Calculated properties

Pb4SnSe5 (I4/mmm) ((001) plane strained biaxially by -3%) was studied in DFT-PBEsol, where its E_strain equals 25.80 meV/atom and its direction-averaged in-plane stress σip (positive for tension) equals -5.308 GPa.
In2GaN3 (P3m1) was studied in PET-MAD-S 1.6 (machine-learned potential), where its c44 equals 54.17 GPa, its Poisson's ratio (Voigt–Reuss–Hill average) equals 0.312, its Vickers hardness (empirical model) equals 9.673 GPa, its longitudinal wave speed cL in a polycrystal equals 5.937 km/s, its vt (polycrystal) equals 3.100 km/s and its θD from elastic constants equals 426.7 K.
A sheet of ScSbSeTe2 (+0.5% uniaxial strain along a shortest lattice vector) was studied in RPBE (remark: doubtful: the k-points may have missed a band edge, or a crossing of bands), where its ionization potential equals 5.67 eV.
ordered NiP0.5As0.5 (C2/m) ((100) plane strained biaxially by +0.8%) was studied in DFT-PBEsol, where its average DOS within approximately ±0.2 eV of the Fermi level equals 0.457 states/eV per atom, its E_strain equals 1.391 meV/atom and its direction-averaged in-plane stress σip (positive for tension) equals 2.163 GPa.